Computed values

Task: estimate the MACE-MPA-0 (machine-learned potential) result for ordered Hf₀.₅Zr₀.₅N [P-6m2, no. 187].
Answer: arithmetic mean of the Voigt and Reuss shear moduli 150.2 GPa, Hill Young's modulus E_H 375.0 GPa, stiffness matrix element C11 462.8 GPa, stiffness matrix element C12 138.9 GPa, stiffness matrix element C13 131.9 GPa and stiffness matrix element C33 507.3 GPa

Task: estimate the PET-OMat-S (machine-learned potential) result for Ti3Ta2NbC6 [C2/m].
Answer: arithmetic mean of the Voigt and Reuss shear moduli 179.1 GPa, Hill Young's modulus E_H 440.6 GPa, ν (Hill average) 0.230, polycrystalline P-wave velocity 7.697 km s⁻¹, transverse elastic wave velocity in the polycrystal 4.560 km s⁻¹ and Debye temperature from elastic wave velocities 680.9 K

Task: estimate the PBE+D3(BJ) result for Al2NP [R3m].
Answer: arithmetic mean of the Voigt and Reuss shear moduli 52.97 GPa, Hill Young's modulus E_H 138.2 GPa, stiffness matrix element C11 187.3 GPa, stiffness matrix element C12 82.13 GPa and stiffness matrix element C13 60.83 GPa

Q: What does PET-MAD-S 1.6 (machine-learned potential) give for ordered Sr₀.₅Ca₀.₅Mg₂ [P6₃mc, no. 186]?
A: The arithmetic mean of the Voigt and Reuss shear moduli is 17.77 GPa, the Hill Young's modulus E_H is 43.37 GPa, the highest phonon frequency at q = 0 for the cell used in the calculation is 250.2 cm-1, the ΔH_mix relative to CaMg₂ (P63/mmc) and SrMg₂ (P63/mmc) is 1.934 meV atom⁻¹, the ν (Hill average) is 0.220 and the polycrystalline P-wave velocity is 4.913 km s⁻¹.

Task: estimate the GGA-PBE result for SnO₂ [P3₁21, no. 152].
Answer: arithmetic mean of the Voigt and Reuss shear moduli 6.74 GPa, Hill Young's modulus E_H 17.68 GPa, stiffness matrix element C11 20.05 GPa, stiffness matrix element C12 11.39 GPa, stiffness matrix element C13 10.25 GPa and stiffness matrix element C33 43.03 GPa
Experimentally, SnO2 (P42/mnm) has a shear modulus of 101.7 GPa and a Young's modulus of 263 GPa (298 K).

Q: What does PET-OMat-S (machine-learned potential) give for CrAlB3 [Cm]?
A: The arithmetic mean of the Voigt and Reuss shear moduli is 142.3 GPa, the Hill Young's modulus E_H is 348.9 GPa, the ν (Hill average) is 0.226, the polycrystalline P-wave velocity is 9.956 km s⁻¹, the transverse elastic wave velocity in the polycrystal is 5.923 km s⁻¹ and the Debye temperature from elastic wave velocities is 934.3 K.

Task: estimate the SevenNet-l3i5 (machine-learned potential) result for KGdOSe [R3m].
Answer: arithmetic mean of the Voigt and Reuss shear moduli 22.64 GPa, Hill Young's modulus E_H 58.00 GPa, stiffness matrix element C11 92.06 GPa, stiffness matrix element C12 41.13 GPa, stiffness matrix element C13 17.83 GPa and stiffness matrix element C33 69.71 GPa

Q: What does Stillinger-Weber (force field) give for Cd₈Se₄Te₃S [R3m, no. 160]?
A: The arithmetic mean of the Voigt and Reuss shear moduli is 26.27 GPa, the Hill Young's modulus E_H is 66.89 GPa, the stiffness matrix element C11 is 85.25 GPa, the stiffness matrix element C12 is 31.65 GPa, the stiffness matrix element C13 is 29.31 GPa and the stiffness matrix element C33 is 91.53 GPa.

Task: estimate the GFN1-xTB (tight binding) result for SnSi₆Ge₇ [C2, no. 5].
Answer: arithmetic mean of the Voigt and Reuss shear moduli 37.12 GPa and Hill Young's modulus E_H 95.78 GPa

Task: estimate the EAM (force field) result for Fe₃PtPdNi [Amm2, no. 38].
Answer: arithmetic mean of the Voigt and Reuss shear moduli 48.82 GPa, Hill Young's modulus E_H 132.8 GPa, ν (Hill average) 0.360, polycrystalline P-wave velocity 4.351 km s⁻¹, transverse elastic wave velocity in the polycrystal 2.035 km s⁻¹ and Debye temperature from elastic wave velocities 294.8 K

Q: What does SevenNet-0 (machine-learned potential) give for MgCdZnO₃ [Cm, no. 8]?
A: The arithmetic mean of the Voigt and Reuss shear moduli is 32.49 GPa, the Hill Young's modulus E_H is 88.85 GPa, the ν (Hill average) is 0.367, the polycrystalline P-wave velocity is 5.547 km s⁻¹, the transverse elastic wave velocity in the polycrystal is 2.540 km s⁻¹ and the Debye temperature from elastic wave velocities is 355.8 K.

Task: estimate the PET-OMAD-S (machine-learned potential) result for ordered Sc₀.₈In₀.₂N [I4/mmm, no. 139].
Answer: arithmetic mean of the Voigt and Reuss shear moduli 136.3 GPa, Hill Young's modulus E_H 331.7 GPa, stiffness matrix element C11 399.6 GPa, stiffness matrix element C12 83.08 GPa, stiffness matrix element C13 112.0 GPa and stiffness matrix element C33 346.4 GPa